Computed values

| formula | theory | remark | result |
|---|---|---|---|
| CuZn(110) on AlF3(01−12) (rhombohedral trifluoride structure) | r2SCAN+rVV10 | - | spacing 2.23 Å |
| TaSi₂ on top of CdSe (101̄0) | r2SCAN with HSE06 band edges | this method failed a lab check: a barrier's change between two contacts on one III–V crystal; this method failed a lab check: a barrier's change between two nitrides or other such compounds on Si or Ge | electron barrier 0.0208 eV; hole barrier 1.39 eV |